Compound; Space group; System; Theory; Result
hexagonal Ti4B2C2O; P63/mmc; -; r²SCAN; resistivity at 300 K 32.4 μΩ cm
LiY2Au6; I4/mmm; -; r²SCAN; "root-mean-square Fermi velocity 7.40 10⁵ m/s; plasma frequency along a 4.57 eV; plasma frequency along b 4.57 eV; plasma frequency along c 4.72 eV"
Mg2B2O5; P-1; -; HSE; theoretical band gap 7.18 eV
half-Heusler ThNiSn; -; temperature: 300; r²SCAN; lattice thermal conductivity along c at 300 K by the Boltzmann equation in r2SCAN 6.58 W/(m K)
monoclinic Cs5Ta2Nb3O10F10; Pc; -; r²SCAN; formation energy -3.17 eV/atom
tetragonal Cu2AuVSe4; P-42m; temperature: 600, bands: hse06, carriers: holes, doping: 19; derived from AMSET without the carriers' screening of phonons (r²SCAN's bands fitted to HSE06's, with spin-orbit coupling), and from the phonons' Boltzmann equation (r²SCAN); peak figure of merit with holes at 600 K for the lattice scaled from 300 K 1.10
rhombohedral BiInS2; R-3m; -; r²SCAN; volume 26.2 Å³/atom
monoclinic Ag2Ni3Mn3FePt(AsO4)2(PO4)4; C2; temperature: 300; Boltzmann equation in r²SCAN+U; "mean width of the phonons, as a share of their frequency, in r2SCAN+U at 300 K 3.3 %; share of the lattice thermal conductivity that is tunnelling between modes at 300 K by the Boltzmann equation in r2SCAN+U 41.43 %"
MgHgO2; R-3m; -; r²SCAN; "share of the positive part of the expansion at 300 K that modes with a negative Grüneisen parameter cancel, by r2SCAN 0.00 %; mean linear thermal expansion at 300 K in the full quasi-harmonic approximation by r2SCAN 11.4 10⁻⁶/K"
orthorhombic Li2B; Cmcm; -; r²SCAN; "width of the hyperbolic range of photon energy 0.04 eV; chroma C* 2; lightness L* 77; redness a* -1; yellowness b* -2; least plasma energy over polarisations 1.84 eV"
trigonal Sc3Mg7N2; P-3m1; -; r²SCAN; volume 19.1 Å³/atom
orthorhombic FeCo3Ni2; Cmmm; -; r²SCAN; "density 8.91 g/cm³; energy above competing phases 60 meV/atom; cohesive energy 4.72 eV/atom; states at Fermi level 0.88 per eV per atom"